Simulation summary

* InVO4 (I41/a), (101) surface: r2SCAN surface energy 0.87 J/m2
* IrO2 (P42/mnm): r2SCAN+rVV10 formation energy -0.99 eV/atom [lab value: formation enthalpy -241.5 kJ/mol (298 K)]
* NaSnTe (P-3m1): optB86b-vdW density 3.96 g/cm³, energy above competing phases 146 meV/atom, states at Fermi level 0.12 per eV per atom
* Co3RhSn2Ti2 (Pn-3m), (211) surface: r2SCAN surface energy 2.07 J/m2
* AsLaMg2S5 (C2): r2SCAN+rVV10 magnetic moment 0.00 μB/atom
* CNi (P-3m1): r2SCAN+rVV10 (remark: the magnetic order is undecided) magnetic moment 0.37 μB/atom
* Cu5FO4 (C2/c): r2SCAN magnetic moment 0.00 μB/atom
* GaCrMoTe4 (P-1): r2SCAN+rVV10 formation energy -0.27 eV/atom
* F12N2S3Sb2 (C2): r2SCAN+rVV10 volume 14.9 Å³/atom
* Ca3NaO6Ru (R-3c), double counting: following, bands: pbesol, kelvin: 600: PBEsol+DMFT at 600 K, paramagnetic gap of the paramagnet by DMFT 1.2 eV, paramagnet's largest lasting local moment along one axis by DMFT 2.34 μB, largest instantaneous local moment along one axis by DMFT 2.66 μB
* CuMnOSe (P1): r2SCAN+rVV10 formation energy -1.05 eV/atom
* N2O6Ti (P-1): r2SCAN+U+rVV10 formation energy -1.14 eV/atom
* Be2C2W (P6_3/mmc): r2SCAN formation energy -0.22 eV/atom
* Au2O4Sr3 (C2/m): r2SCAN formation energy -2.04 eV/atom
* NiPd2O5 (P-3): r2SCAN+U+rVV10 calculated band gap 0.37 eV
* Co3LaO8Sr2 (Pbcm): r2SCAN+U magnetic moment 0.00 μB/atom
* ILa4O4Sb (Cmmm): r2SCAN electronic permittivity by r2SCAN 6.76
* AsB2Cr5 (I4/mcm): r2SCAN density 6.76 g/cm³, energy above competing phases 107 meV/atom, cohesive energy 4.29 eV/atom, states at Fermi level 0.58 per eV per atom
* Al2Mo4O9 (P-3c1): r2SCAN+U magnetic moment 0.00 μB/atom
* NiS5TiY (P3): r2SCAN+rVV10 (remark: the magnetic order is undecided) magnetic moment 0.01 μB/atom
* AsO4Y (Cmcm): DD-RSH-CAM with spin-orbit coupling calculated band gap 8.08 eV
* BiZn3 (Cmcm): r2SCAN+rVV10 formation energy 0.21 eV/atom
* CoFPZn (Cmc2_1): r2SCAN+rVV10 (remark: the magnetic order is undecided) largest atomic moment 0.22 μB, magnetisation 0.04 T, size of the spin polarisation at Fermi level 10 %, lead of parallel spins over the best other order 1 meV per magnetic atom
* C5Mn2SiTi4 (P6_3/mmc), double counting: fixed, bands: r2scan, kelvin: 600: r2SCAN+DMFT at 600 K with a fixed double counting magnetic ions' share of the states at the poorer edge of the gap by DMFT, taken as 0 if there is no gap or a wide band sets it 0.00 %